DFT results

We ran HSE06 hybrid DFT on MgAs2 [Pna21] and found that its calculated Eg is 1.81 eV.

When 3R-WS2 [R3m] (+2.4% biaxial strain in the (0001) plane, other dimensions held) is calculated with GFN1-xTB (tight binding) (remark: doubtful: it relaxed to a cell whose proportions differ from the given one's by over 8%), the strain energy per atom is 14.41 meV/atom and the direction-averaged in-plane stress σip (positive for tension) is 5.402 GPa.

When AgNO3 [R-3c, #167] is calculated with MACE-MPA-0+D3(BJ) (machine-learned potential), the enthalpy of formation is -0.45 eV per atom. Measurements on AgNO3 (Pbca) find a formation enthalpy of -124.39 kJ/mol, or -0.25784 eV/atom (298.15 K).

We ran DFT (PBEsol) on O9SnSr3Ti2 [P-3m1, #164] (-3.6% uniaxial strain along [11-20]) (remark: without LO-TO splitting) and found that its maximum zone-center phonon frequency (no LO-TO splitting) is 848 cm^-1.

When Hg5S3SeTe [Imm2, #44] is calculated with PET-OMAD-S (machine-learned potential) (remark: without LO-TO splitting), the maximum zone-center phonon frequency (no LO-TO splitting) is 246 cm^-1.

We ran DFT-LDA on Cd4SeTe3 [Cmmm, #65] and found that its enthalpy of formation is -0.29 eV per atom.

We ran HSE06 hybrid DFT on AlScIn2N4 [C2/m] and found that its calculated minimum direct band gap is 3.101 eV.

We ran PET-OMAD-S (machine-learned potential) on KNa2BiO4 [I-42m] and found that its volume is 17.1 Å³/atom.

When Cd3IrAu2 [P4/mmm] is calculated with PET-OMAD-S (machine-learned potential), the volume is 17.5 Å³/atom.

We ran DFT (PBEsol) on BaBi2Ca2OSr [I4mm, #107] and found that its volume is 29.3 Å³/atom.

We ran rSCAN on HfMg2O6Ti [R3, #146] and found that its alloy formation enthalpy from the R3c parent compounds MgTiO3 and MgHfO3 is 12.82 meV/atom.

We ran r2SCAN+rVV10 on Co4Fe3Ge [P4/mmm, #123] (at 4 GPa) and found that its electronic density of states near the Fermi level (within about 0.2 eV) is 0.291 states/eV per atom, its electron spin polarization in an energy window around EF is 4.60 % and its maximum site-projected spin moment is 3.135 μ_B.

When AsGa2Sb [P3m1, #156] (at 6 GPa) is calculated with DFT (PBEsol), the min. optical phonon freq. at Γ (imag. as negative) is 27.00 cm^-1.

When Y6Pt3Al2Ga [C2] is calculated with r2SCAN meta-GGA, the mean separation ⟨d⟩ between aluminum and its 2 closest neighbors is 2.663 Å and the mean separation ⟨d⟩ between gallium and its 2 closest neighbors is 2.769 Å.

When AuInPd4 [P3m1, #156] (on the lattice of AuAg4In) is calculated with DFT-LDA (remark: doubtful), the electronic density of states near the Fermi level (within about 0.2 eV) is 1.137 states/eV per atom.

We ran HSE06 hybrid DFT on Cd5NiO6 [C2/m, #12] and found that its volume is 12.4 Å³/atom.

When MnZnSi [I4/mmm] is calculated with r2SCAN meta-GGA, the calculated Eg is 0.00 eV.

When AlAsGaIn2P3 [Cm, #8] (+1% biaxial strain in the (010) plane, other dimensions held) is calculated with DFT (PBEsol) (remark: doubtful), the εs is 13.9.

We ran PET-OMAD-S (machine-learned potential) on STe4Zn5 [Imm2, #44] and found that its G_VRH is 24.63 GPa, its Young's modulus (Voigt–Reuss–Hill average) is 63.80 GPa, its Poisson's ratio (Voigt–Reuss–Hill average) is 0.295, its polycrystalline longitudinal elastic wave velocity vl is 3.910 km s⁻¹, its polycrystalline shear wave velocity is 2.107 km s⁻¹ and its elastic-constant Debye temperature TD is 236.3 K.

When anatase O2Ti (+1.5% uniaxial strain along [110]) is calculated with r2SCAN meta-GGA, the mean strain normal to the load axis is -0.618 %.

When Cd3Hg3S2Se4 [P3m1, #156] is calculated with Stillinger-Weber (force field) (remark: without LO-TO splitting), the maximum zone-center phonon frequency (no LO-TO splitting) is 359 cm^-1.

When Ga2Hg2Sr [I4/mmm, #139] is calculated with PBEsol+D3(BJ) (remark: doubtful: it includes the strain energy of another functional's geometry), the enthalpy of formation is -0.41 eV per atom.

We ran DFT-LDA on Ba2Nb2O7 [C2/m, #12] (at 4 GPa) (remark: doubtful: it relaxed to a cell whose proportions differ from the given one's by over 8%) and found that its volume is 14.9 Å³/atom.

When HgMg3S4 [P-43m, #215] is calculated with DFT (PBEsol), the Poisson's ratio (Voigt–Reuss–Hill average) is 0.365, the polycrystalline longitudinal elastic wave velocity vl is 4.771 km s⁻¹, the polycrystalline shear wave velocity is 2.203 km s⁻¹ and the elastic-constant Debye temperature TD is 259.1 K.